compound, symmetry, system, method, remark, result
monoclinic BaMnAs2O8, "C2/m, No. 12", -, r²SCAN, not the ground state; doubtful, average electron effective mass 1.79 m₀
Y2AuIn8, P4/mmm, "neutral C interstitial, 33-atom cell", GGA-PBEsol, -, DOS within ~0.4 eV of EF 0.406 states/eV per atom
orthorhombic Mn6Fe2Co, "Immm, No. 71", -, MEAM (force field), -, Debye characteristic temperature from elastic data 377.2 K
RhCu5, -, "(010) film, about 7 Å thick, with Pt for the outermost Cu", r²SCAN, -, E_vac − EF 5.55 eV
TaCr2, Fd-3m, "Co substituting for Ta, 1 in 8", TM, doubtful: it includes the strain energy of another functional's geometry, substitution energy 1.72 eV
trigonal Mo7RuN8, "P3m1, No. 156", "N-site C (C_N) (site 4 of 4), 1 in 16", r²SCAN, -, substitution energy 1.05 eV
cubic Y2AuZn, "Fm-3m, No. 225", "neutral antisite Zn on the Au sublattice (Zn_Au), 32-atom cell", GGA-PBEsol, -, DOS within ~0.4 eV of EF 0.795 states/eV per atom
LuScMnFe3C4, C2, -, r²SCAN, -, DOS within ~0.4 eV of EF 0.532 states/eV per atom; ΔH_mix relative to LuScMn4C4 (F222) and LuScFe4C4 (F222) -5.378 meV/atom
trigonal Zr3S4Se2, "P-3m1, No. 164", -, DD-r2SCANH, -, computed largest gap near EF 1.458 eV; computed gap between the highest occupied and lowest unoccupied levels 1.458 eV
monoclinic Na2HgF4, "C2/m, No. 12", -, GGA-PBEsol, -, E_form -2.15 eV per atom
orthorhombic YWN3, "Cmcm, No. 63", "neutral interstitial W (W_i), 30-atom cell, from the pure elements", MACE-MPA-0 (machine-learned potential), -, formation enthalpy 2.40 eV
La12Ag2AuZn6Al3, C2/m, -, r2SCAN+SOC, -, DOS within ~0.4 eV of EF 0.856 states/eV per atom